Calculated properties

Crystal  Symmetry  Functional  E_form [eV atom⁻¹]
PrPtSb  P63mc  r²SCAN  -1.3
Nb2WRe5N12  Cm  r²SCAN  -0.4